DFT results

[WC] Ti5MoRu4 [P4/mmm]: DOS within ~0.2 eV of E_F = 0.548 states/eV per atom
[PBEsol+SOC] AgFe2SbTe4 [I-42m] (remark: not the ground state): DOS within ~0.2 eV of E_F = 1.068 states/eV per atom, largest on-site spin moment = 2.866 Bohr magnetons, maximum absolute m_orb over all atomic sites = 0.145 Bohr magnetons
[PBEsol+D3] ζ′-Au5Sn, under +1.5% shear between [0001] and [1-100]: DOS within ~0.2 eV of E_F = 0.280 states/eV per atom
[SCAN] ordered ScP0.5Sb0.5 [P63/mmc]: DOS within ~0.2 eV of E_F = 0.285 states/eV per atom
[PBEsol] Mg2Lu2Pt3 [R-3m]: DOS within ~0.2 eV of E_F = 0.479 states/eV per atom
[r2SCAN+D3(BJ)] V5Te2 [I4/mmm], constrained to the V5Se2 lattice: DOS within ~0.2 eV of E_F = 0.841 states/eV per atom
[v2-sregTM] FeCuGa2 [P4/mmm]: DOS within ~0.2 eV of E_F = 0.483 states/eV per atom, mean carrier speed at the Fermi energy = 4.917 10⁵ m/s, spin polarization ratio near the Fermi energy = -27.71 %, largest on-site spin moment = 1.522 Bohr magnetons
[WC] CaCuAsF [P4/nmm]: DOS within ~0.2 eV of E_F = 0.399 states/eV per atom
[r2SCAN] LaGa2 [P6/mmm], -2.4% biaxial strain parallel to (11-20): DOS within ~0.2 eV of E_F = 0.452 states/eV per atom, mean carrier speed at the Fermi energy = 5.208 10⁵ m/s, strain energy = 15.09 meV/atom, mean biaxial stress (tension positive) = -4.279 GPa
[HSE06] Co3Si [P63/mmc], +1.5% uniaxial strain parallel to [1-100]: DOS within ~0.2 eV of E_F = 0.481 states/eV per atom, strain energy = 2.783 meV/atom, tension-positive uniaxial stress = 5.873 GPa
[PBEsol] Ti2Ta2Cr2C3 [C2/m]: DOS within ~0.2 eV of E_F = 0.466 states/eV per atom
[SCAN] Ni3Cd [I4/mmm], constrained to the Ni3Ga lattice: DOS within ~0.2 eV of E_F = 0.927 states/eV per atom, mean carrier speed at the Fermi energy = 2.486 10⁵ m/s, spin polarization ratio near the Fermi energy = -68.45 %, largest on-site spin moment = 0.606 Bohr magnetons